cubic Ag2FeO4 [Fd-3m, cubic]; r2SCAN; computed band-gap energy 0.35 eV
orthorhombic Lu3TaO7 [C2221, orthorhombic]; r²SCANh; magnetization M 0.00 μ_B/atom